DFT results

amorphous InGaZnO4 with 6.9 OH per nm², band of the Ga-O stretch of O bonded to Ga and Si (mixed with the Si-O stretch of O bonded to Ga and Si; symmetric Si-C stretch of CH3 bonded to Si; one mode per cell) at the reacting site after the step O-H* + SiMe3(NMe2) → O-SiMe3* + HNMe2, 1.2 nm² cell | DFT-PBEsol (remark: not checked against measurements; one small patch, and a learned potential made the glass; the product may have lower forms) | infrared intensity (per cell, field normal to the surface) 7.0 km/mol
zinc-blende AlP, Li interstitial (Li<sub>i</sub>), chemical potentials referenced to the elemental phases | rev-vdW-DF2 with HSE06 band edges (remark: a lower state may be missing; not checked against measurements) | formation energy with Fermi level in mid gap -0.55 eV | most stable charge with Fermi level in mid gap 1 e
reaction TiCpCl3* → TiCl3* + (Cp)* on Al-terminated γ-TiAl(110) precovered with 7.3 CH3 per nm², lateral cell area: 1.37 nm² | harmonic transition-state theory on r2SCAN+rVV10//rev-vdW-DF2 (remark: the same calculation in rev-vdW-DF2 missed its lab check on clean surfaces' barriers; the saddle has no imaginary mode on a rigid slab; the surface itself rearranges; the energy of spin polarization is rev-vdW-DF2's; the program warned about an electronic state; counts from the reactant's rearranged layer; a lower path may have been missed; DFT didn't follow the whole path; the slab's lower magnetic state isn't used; may be too fast, as any rise to the separated fragments isn't counted) | log10 of the reaction probability per collision from the gas (300 °C, if the layer doesn't block it) -10.8
ZrO<sub>2</sub>(-111) (monoclinic, hydroxylated, bridging OH at 4.5 nm⁻²), Cl atom (in ClH2Si; bonded to Si, and to Zr of the surface) of the adsorbed product of the step O-H* + SiH2Cl2 → O-SiH2Cl* + HCl, θ = 0.75 nm⁻² | HSE06 ΔSCF on r2SCAN+rVV10 geometries (remark: its lab check passed, but had no case like this; the product may have lower forms) | core-level Cl 2p3/2 binding energy (from the vacuum level of the adsorbate-free surface, calibrated to one measured line) 203.36 eV
HfO<sub>2</sub>(001) (monoclinic, hydroxylated, bridging OH at 7.6 nm⁻²), F atom (in C4HF6; bonded to C; F-C 1.36 Å; one of 3 alike) of reacted hexafluorobutadiene (turned into C4HF6 (with H from the slab, on Hf and O)), θ = 0.95 nm⁻² | r2SCAN ΔSCF on r2SCAN+rVV10 geometries (remark: not checked against measurements; other products may be lower) | core-level F 1s binding-energy shift (relative to F bonded to C in gaseous C4F6, a mean over 6 such atoms) -1.70 eV | initial-state part of the F 1s shift (relative to F bonded to C in gaseous C4F6, a mean over 6 such atoms) -0.51 eV | final-state (screening) part of the F 1s shift (relative to F bonded to C in gaseous C4F6, a mean over 6 such atoms) -1.19 eV
clean Cu(110), ordered monolayer of the carboxylic acid C19H38O2 (R-COOH → RCOO* + ½ H2, R = octadecyl), grafting density 5.58 molecules/nm², 1 per simulation cell | optB88-vdW on rev-vdW-DF2 geometries (remark: this kind of calculation missed its lab check; such changes were mostly too negative; noisy by about 0.05 eV; a thicker slab binds a little more weakly) | change in work function on coating -0.12 eV
ZrN in Fm-3m, cleavage on the (111) plane, cut between atomic planes 1.32 Å apart, with N outermost on one side and Zr on the other | DFT-r2SCAN (remark: r2SCAN probably overstates the clean faces' magnetism) | traction (at a rigid opening of 1.05 Å) 50.6 GPa | traction (at a rigid opening of 1.4 Å) 40.0 GPa | traction (at a rigid opening of 1.9 Å) 21.8 GPa | traction (at a rigid opening of 2.6 Å) 8.12 GPa | traction (at a rigid opening of 3.6 Å) 2.49 GPa
amorphous Al2O3 on amorphous InGaZnO4, O atom (bonded to 1 Ga at 1.89 Å, 2 Zn at 2.05 to 2.06 Å and 1 In at 2.29 Å; 2.5 Å from the defect's centre; 5.7 Å into the amorphous InGaZnO4 from the other interface) at an O vacancy (charge 0; 6.4 Å into the amorphous InGaZnO4 from the interface) in a stack | DFT-HSE06 (remark: one small model of the interface) | intrinsic-atomic-orbital (IAO) charge of O (ground state) -1.03 e